Simulation summary

Task: estimate the PBE+D3(BJ) result for a free-standing 2D crystal of Sb2Te3 (#166) (2-layer).
Answer: m_e* 0.09 m₀

Q: What does GGA-PBE give for Al4AsP2Sb (Pmm2)?
A: The m_e* is 0.28 m₀.

Task: estimate the PBE+D3(BJ) result for CrSiTe3 (#148) (remark: doubtful: the gap is so narrow that the bands may be inverted).
Answer: m_e* 0.93 m₀

Q: What does GGA-PBEsol give for RbK2AuO (#123) (remark: doubtful: the gap is so narrow that the bands may be inverted)?
A: The m_e* is 0.34 m₀.

Q: What does r²SCAN+rVV10 give for a free-standing 2D crystal of Janus SnSSe (1 ML)?
A: The m_e* is 0.34 m₀.

Q: What does LAK give for Al4AsP3 (#215)?
A: The m_e* is 0.32 m₀.

Q: What does GGA-PBE give for Y4AlGaN6 (#146)?
A: The m_e* is 0.35 m₀.

Q: What does PBE+D3(BJ) give for a free-standing 2D crystal of InGaSe3 (#160) (1 ML)?
A: The m_e* is 0.15 m₀.

Q: What does GGA-PBEsol give for TaNbO5 (#2) (remark: doubtful)?
A: The m_e* is 1.54 m₀.

Task: estimate the GGA-PBE result for GaAl4P5 (I-4m2) (remark: doubtful).
Answer: m_e* 0.35 m₀

Task: estimate the SCAN result for a free-standing 2D crystal of PtS2 (#164) (4-layer).
Answer: m_e* 0.38 m₀

Q: What does GGA-PBE give for SnPbGe2Si20 (P1) (remark: doubtful: the gap is so narrow that the bands may be inverted)?
A: The m_e* is 0.28 m₀.

Task: estimate the PBE+D3 result for Na2Ba6BiSbO12 (#148).
Answer: m_e* 0.68 m₀

Q: What does mBJ give for Ge3ZnO4 (#25)?
A: The m_e* is 0.68 m₀.

Task: estimate the rev-vdW-DF2 result for a free-standing 2D crystal of r-BN (#160) (4-layer).
Answer: m_e* 0.50 m₀

Q: What does GGA-PBEsol give for Zr2GeSi3N8 (R-3m)?
A: The m_e* is 0.58 m₀.

Q: What does GGA-PBE give for BaCaCu4O4 (#119)?
A: The m_e* is 0.66 m₀.

Task: estimate the AM05 result for K4HgAsP (#160).
Answer: m_e* 0.27 m₀

Task: estimate the LDA result for a free-standing 2D crystal of InGaS2 (#160) (1 ML).
Answer: m_e* 0.21 m₀

Task: estimate the GGA-PBE result for MgInAlO4 (R3m).
Answer: m_e* 0.31 m₀

Task: estimate the LDA result for a free-standing 2D crystal of AuI (#138) (3-layer).
Answer: m_e* 0.62 m₀

Task: estimate the GGA-PBE result for Y3NbO7 (#63) (remark: doubtful).
Answer: m_e* 1.94 m₀

Q: What does r²SCAN+rVV10 give for Ge2SSe (#11)?
A: The m_e* is 0.28 m₀.

Task: estimate the BLYP result for Ag4SO (#215).
Answer: m_e* 0.35 m₀

Q: What does r²SCAN+D3(BJ) give for a sheet of Ga2TeSe (P63mc) (1 layer) (remark: doubtful)?
A: The m_e* is 0.17 m₀.

Q: What does GGA-PBEsol give for InAl4BN6 (#8)?
A: The m_e* is 0.33 m₀.

Q: What does PBEsol+D3 give for In2SeS (P-3m1)?
A: The m_e* is 0.08 m₀.

Task: estimate the LDA result for a free-standing 2D crystal of InS (#194) (2-layer).
Answer: m_e* 0.20 m₀

Task: estimate the LDA result for MgCdZn8Se10 (#6).
Answer: m_e* 0.09 m₀

Task: estimate the AM05 result for SnGeSi8 (#1) (remark: doubtful).
Answer: m_e* 0.26 m₀

Q: What does LDA give for a free-standing 2D crystal of α-SnSe (1 ML) (remark: doubtful)?
A: The m_e* is 0.12 m₀.

Task: estimate the rev-vdW-DF2 result for MnNi2Cl6 (#12) (remark: doubtful).
Answer: m_e* 2.35 m₀